Computed values

When a surface Al atom (bonded to 6 Ru and 3 Al, and to N of the adsorbate; 0.1 Å above the adsorbate-free surface's top heavy atom) beside intact adsorbed NH on bare RuAl(110) (coverage 1.00 per nm²) is calculated with PBEsol ΔSCF on r2SCAN+rVV10 geometries (remark: its lab check passed, but had no case like this; its calibration, in a metal, may not carry over), the Al 2p3/2 binding energy (referenced to the Fermi level, calibrated to one measured line) is 72.08 eV. We ran PBE0-D3(BJ) on the gas-phase reaction MoO2Cl2(thf) → MoO2Cl2 + THF (thf: tetrahydrofuran) (remark: this method missed its lab check) and found that its bond dissociation enthalpy (BDE) at 298 K is 46.8 kJ/mol and its entropy change of the reaction at 298 K and 1 bar is 163 J/(mol K). When the reaction O-H* + MoO2Cl2 → O-MoO2Cl* + HCl at a full inhibitor layer of butylphosphonic acid (bound by BuPO3H2 + OH* → PC4H10O3* + H2O; 0.7 per nm²) on methylated a-SiO2 (SiOCH model) with 2.8 Si-CH3 and 1.4 OH per nm² (simulation cell cross-section 1.45 nm²) is calculated with r2SCAN+rVV10 (remark: not checked against measurements; an unconfirmed saddle; one patch of a glass that a learned potential made; the slab may have a lower form), the transition-state energy referenced to the reactants at infinite separation is 0.63 eV and the ETS − EIS, with the adsorbed state as initial state (IS) is 1.55 eV. When AlCl3 on the bare (010) surface of orthorhombic NiSi (Pnma, b the shortest lattice parameter) (intact molecule, surface coverage 0.89 nm^-2) is calculated with vdW-DF2 (remark: not checked against measurements; the thin slab distorts; the surface is metastable, as it has a lower form), the adsorption energy referenced to half a gas-phase Al2Cl6 molecule is -0.70 eV. We ran PBE0-D3(BJ)//ωB97X-D3(BJ) on gaseous TaS2 (name: tantalum disulfide) (remark: not checked against measurements) and found that its VIE is 8.37 eV, its adiabatic ionisation energy is 8.32 eV, its EA_v is 2.24 eV, its EA_adiab is 2.29 eV and its vertical electron detachment energy of the anion is 2.51 eV. When Co(EtCp)2 adsorbed on Co(0001) is calculated with r2SCAN+rVV10//rev-vdW-DF2 (remark: the same calculation in rev-vdW-DF2 missed its lab check), the ΔE_ads (negative for stable adsorption) is -1.84 eV and the formation energy, ΔE_form, using solid Co, CH4 gas and H2 gas as references is 14.47 eV. When amorphous indium zinc oxide (In:Zn = 1:3 in atomic ratio) with interstitial oxygen (at a site where it rests at charge 0 as a peroxide ion, with O bonded to Zn at 1.99 Å, In at 2.20 Å, In at 2.52 Å, and O bonded to Zn at 1.95 Å, In at 2.14 Å) is calculated with HSE (remark: a learned potential made the glass; not checked against measurements, and a related check on crystals missed; the RPA puts such levels lower in energy; one site in one model), the transition level ε(0/2-) measured down from the CBM is 0.40 eV. We ran scalar-relativistic MP2 on a two-atom system of uncharged B and Ca in free space (lowest-lying state found, measured from the free-atom dissociation limit) (remark: not checked against measurements) and found that its interatomic potential at 1.4 Å is 6.415 eV, its interatomic potential at 1.5 Å is 4.758 eV, its interatomic potential at 1.6 Å is 3.517 eV, its interatomic potential at 1.8 Å is 1.469 eV, its interatomic potential at 2 Å is 0.200 eV and its interatomic potential at 2.2 Å is -0.285 eV.